PET-MAD-S 1.6 (machine-learned potential) run on GaAu (Pnma), (110)-oriented surface, 6.2 Å slab finished: surface energy = 0.82 J/m²
HISS run on HfTaSi (P4/nmm) finished: density of states within about 0.2 eV of the Fermi level = 0.277 states/eV per atom
HSE06 hybrid DFT run on CaPS3 (P21/c), phosphorus-site carbon (C(P)), substitution level 1/8 finished: calculated widest gap near the Fermi level = 2.604 eV, calculated gap between filled and empty levels = 1.658 eV, net spin moment of the cell = 1 μB, largest spin moment on one atom = 0.232 μB
r2SCAN meta-GGA run on HgIn4Se3 (Pmn21), (010)-oriented surface, 8.0 Å slab finished: surface energy = 0.24 J/m²
DFT (PBEsol) run on CaMgGa2Al (I-4m2), (100) surface, 8.5 Å film finished: calculated band gap = 0.00 eV
PET-OMat-S (machine-learned potential) run on SnHf4C2Se (P-6m2), (11-20)-oriented surface, 5.0 Å slab finished: surface energy = 1.96 J/m²
MACE-MPA-0 (machine-learned potential) run on Sc3C (R-3m) finished: shear modulus (Hill average) = 31.70 GPa, Young's modulus (Hill average) = 81.06 GPa, elastic constant C11 = 155.8 GPa, elastic constant C12 = 45.03 GPa, elastic constant C13 = 26.09 GPa, elastic constant C33 = 78.73 GPa
HSE06 hybrid DFT run on PtRh4 (I4/m), neutral antisite platinum on the rhodium sublattice (Pt(Rh)), Pt-rich limit, 30-atom supercell (remark: doubtful: it includes the strain energy of another functional's geometry) finished: defect formation energy = -0.06 eV
r2SCAN meta-GGA run on calcite-type FeBO3 (R-3c), iron-site cobalt (Co(Fe)), substitution level 1/8 finished: substitution energy = 1.71 eV
GAM run on In3NPAs (Cm), phosphorus-site sulfur (S(P)) (site 1 of 2), substitution level 1/6 (remark: doubtful: it includes the strain energy of another functional's geometry) finished: substitution energy = -0.44 eV
r2SCAN meta-GGA run on Cu2C3S3 (P-1), Zn substituting for Cu (site 3 of 3), 1 in 8 finished: lattice constant a = 3.937 Å, lattice constant b = 8.194 Å, lattice constant c = 8.314 Å, mean distance from the doped site to its 3 nearest neighbours = 2.380 Å, change in volume per atom = 1.097 %
r2SCAN meta-GGA run on PtScMg (P31m), magnesium-site cadmium (Cd(Mg)), substitution level 1/9 finished: substitution energy = 0.29 eV